Crystal & Case & Functional & Mean in-plane Born effective charge of N (plane normal to c) [e] & Mean Born effective charge of nitrogen parallel to the c axis [e] \\
\hline
wurtzite GaN with Zn on 25% of the cation sites and Ge on 25% of the cation sites & stress-free, one quasi-random Ga24Zn12Ge12N48 cell & r²SCAN+rVV10 & -2.61 & -2.73 \\